SevenNet-0 (machine-learned potential) run on W6Cu7 (R-3m), +3% uniaxial strain along [1-100] finished: E_strain = 4.788 meV/atom, uniaxial normal stress (compression negative) = 4.857 GPa
MEAM (force field) run on Ni5Cu7 (P3m1), +1.2% biaxial strain in the (0001) plane finished: E_strain = 3.277 meV/atom, avg. in-plane stress (+ = tension) = 3.697 GPa
PET-MAD-S 1.6+D3(BJ) (machine-learned potential) run on In2Te3 (Cmc21), +0.5% biaxial strain in the (001) plane finished: E_strain = 0.298 meV/atom, avg. in-plane stress (+ = tension) = 0.270 GPa
BEEF-vdW run on Mg2ZnHgSe4 (Cm), -1% uniaxial strain along [100] finished: E_strain = 0.507 meV/atom, uniaxial normal stress (compression negative) = -0.577 GPa
r2SCAN run on BaCa2GaO4F (I4/mcm), -3% biaxial strain in the (001) plane finished: E_strain = 18.86 meV/atom, avg. in-plane stress (+ = tension) = -7.375 GPa
r2SCAN run on Ag5FCl4 (I4/mmm), +2.4% biaxial strain in the (001) plane finished: E_strain = 3.197 meV/atom, avg. in-plane stress (+ = tension) = 1.052 GPa
PET-MAD-S 1.6 (machine-learned potential) run on Mg2Zn3S2Te3 (R3m), -1% uniaxial strain along [1-100] finished: E_strain = 0.427 meV/atom, uniaxial normal stress (compression negative) = -0.556 GPa
PET-OMat-S (machine-learned potential) run on CoNiSi2 (Pmc21), -1% biaxial strain in the (001) plane finished: E_strain = 2.000 meV/atom, avg. in-plane stress (+ = tension) = -2.692 GPa